RbKCl6 (P2/m) was studied in r2SCAN+rVV10 shifted to the HSE06 gap, where its Abbe value equals 15. tetragonal Au1 Hf2 Sb3 (P4̄m2) was studied in r2SCAN, where its Au NQCC (absolute value) equals 225 MHz and its Au NQR frequency ν_NQR (highest line) equals 113 MHz. cubic Cu₃VS₄(110) on orthorhombic YCrO₃(100) was studied in r2SCAN+rVV10, where its interfacial work of separation equals 0.92 J m⁻² and its interface dipole potential equals 1.79 eV. Within r2SCAN, rhombohedral Au1 Pt4 Zn10 (R3̄m) is found to have a principal EFG component Vzz at the Au site of 7.14 ×10²¹ V/m², an electric field gradient asymmetry η at the gold nucleus of 0.00, an Au NQCC (absolute value) of 94.4 MHz and an Au NQR frequency ν_NQR (highest line) of 47.2 MHz. Within r2SCAN+rVV10 shifted to the HSE06 gap, orthorhombic Au1 Cs1 Pa1 S3 (Cmcm) is found to have a long-wavelength refractive index of 2.29, an electronic part of the relative permittivity (εel) of 5.24, a refractive index at 589 nm of 2.40, an optical anisotropy Δn in the long-wavelength limit of 0.235, an optical birefringence at 589 nm of 0.313 and a direct-transition absorption onset at α = 1 × 10⁴ cm⁻¹ of 2.48 eV. rhombohedral Fe8 Sn1 Ti3 (R3m) was studied in r2SCAN + spin-orbit coupling, where its MCA constant equals -0.13 MJ/m³ and its E_MCA equals -0.017 meV per magnetic atom. Within HSE06 + spin-orbit coupling, conduction electrons in tetragonal Si1 Te1 Zr1 (P4/nmm) is found to have a thermoelectric power at 900 K and a carrier density of 1e+18 cm⁻³ of -9 μV K⁻¹, a thermoelectric power at 900 K and a carrier density of 1e+19 cm⁻³ of -9 μV K⁻¹, a thermoelectric power at 900 K and a carrier density of 1e+20 cm⁻³ of -9 μV K⁻¹ and a thermoelectric power at 900 K and a carrier density of 1e+21 cm⁻³ of -6 μV K⁻¹. Within r2SCAN, Sc₀.₈Ta₀.₂O₁.₇ on an InSb substrate (remark: a learned potential made the glass; this method failed its lab check) is found to have a dielectric layer mass density of 4.777 g/cm3 and an optical permittivity of the dielectric of 4.193.